Calculated properties

MgGeN2 (P3m1), Ge-site Bi (Bi_Ge), biaxially strained by -0.5% in the ordered crystal's own (0001) plane, 1 out of 9 by DFT-PBEsol (remark: doubtful: the moment doesn't fit the electron count, so bands are partly filled on this k-mesh) -> net spin magnetic moment per cell 0.778 μB, largest single-site spin moment (m_max) 0.125 μB
bismuth scandium iron oxide Bi2ScFeO6 (R3) by DFT (LDA) -> magnetization M 0.50 μB per atom
Al3NPAs (Imm2), Al-site Sn (Sn_Al) (site 1 of 3), 1 out of 15 by DFT-r2SCAN -> lattice parameter a 3.670 Å, b-axis lattice constant 3.681 Å, unit-cell edge length c 15.44 Å, average distance from the dopant site to its 4 nearest neighbors 2.499 Å, volume change per atom 1.839 %
scandium indium nitride Sc5InN6 (C2/m), (100) face, film 4.8 angstroms in thickness by optB88-vdW -> computed band gap Eg 0.00 eV
BN, sheet by PBE+D3(BJ) -> electron affinity χ 1.15 eV
low-cristobalite GaPO4, (110) face, film 9.7 angstroms in thickness by DFT (LDA) -> average nearest-neighbor distance ⟨dNN⟩ 1.586 Å, slab thickness between the outermost nuclei 7.129 Å, separation of the closest pair of atoms 1.517 Å
NaBiHf2O6 (Amm2) by SevenNet-l3i5 (machine-learned potential) -> cell volume per atom 14.2 A^3/atom
hafnium tantalum molybdenum carbide HfTa2Mo3C6 (Pm) by DFT-PBE -> DOS near EF (about ±0.4 eV) 0.410 states/eV per atom